First-principles data

surface reaction CH₃_ads → CH₂_ads + H_ads on CoSi₂(110), Co/Si termination
functional: rev-vdW-DF2
C-H distance in the transition state (breaking bond): 1.83 Å
magnitude of the transition state's imaginary frequency (rigid slab): 622 cm-1
net Bader charge on the adsorbate in the transition state: -0.85 e
zero-point correction to the forward barrier: -0.13 eV

monoclinic HfO2 (space group P21/c), Sc on Hf's site next to W on Hf's site, charge -1, spin 1, about C1 symmetry, nucleus: O with 2 Hf at 2.04 to 2.10 Å and 1 W at 2.06 Å, 2.06 Å from the atom with the most spin
functional: HSE
net p spin on the atom (in its PAW sphere): 0.024 electrons

CuCl(110) facet, reaction Cu* + N2H4(g) → Cu(N2H4)* at a top Cu atom (originally bonded to 3 Cl), lateral cell area of 1.60 nm²
functional: RPBE//r²SCAN+rVV10
remark: not checked against measurements; the whole slab distorted, so it may not be the real surface
reaction energy of the ligand's uptake: -0.46 eV

MgZnO2 (Pmc21) with Ce on 3.12% of the Zn sites (6.6×10²⁰ cm⁻³), ordered alloy, periodic array of neutral dopants, at the undoped r2SCAN lattice, no spin-orbit coupling
functional: LAK on r²SCAN geometries
remark: not checked against measurements
shift of the valence band edge on doping (aligned at the host's cores): -0.019 eV
spectral weight kept by the valence band edge: 94 %
share of the valence band edge on Ce: 0.0 %
spin splitting of the valence band edge (minority minus majority): 0.000 eV
shift of the conduction band edge on doping (aligned at the host's cores): 0.010 eV
spectral weight kept by the conduction band edge: 92 %

bixbyite In₂O₃, nitrogen–magnesium defect pair (N_O–Mg_In), defect charge +2, C1 point symmetry
functional: HSE06 at r²SCAN's lattice
bond length N-O (at the defect): 1.245 Å
mean distance from Mg to 3 O neighbours (for the defect's Mg): 2.017 Å

a 6-atom Mn cluster on monolayer 1T-HfS2, unreacted with the surface
functional: r²SCAN+rVV10
remark: this method missed its lab check; the flat form isn't level
energy of the heaped or upright form less the flat-lying form: -0.55 eV

amorphous oxide of Ga and Zn in the atomic ratio 1:1, Ga atom (bonded to 4 O at 1.82 to 1.97 Å), defect-free, melt-quenched sample 7
functional: LAK on r²SCAN geometries
remark: such values missed their lab check; a learned potential made the glass
quadrupole coupling C_Q of ⁷¹Ga: 23.0 MHz

clean Pd(111) surface, surface Pd atom (bonded to H and 9 Pd, and to Si of the adsorbate; 0.1 Å above the adsorbate-free surface's top heavy atom; one of 2 alike) beside the adsorbed product of the step SiH4 → SiH3* + H*, surface coverage 0.95 nm⁻²
functional: RPBE ΔSCF on r²SCAN+rVV10 geometries
remark: its lab check passed, but had no case like this; the product may have lower forms
core-level Pd 3d5/2 binding energy (from the Fermi level, calibrated to one measured line): 335.96 eV
core-level Pd 3d5/2 binding-energy shift (relative to the substrate's own line): 0.87 eV